Computed values

r2SCAN run on YAlSe2Cl2 [No. 13] finished: formation energy from the elements = -1.87 eV per atom
PBEsol run on Ir2Pt4InSn [P4/mmm] finished: formation energy from the elements = -0.20 eV per atom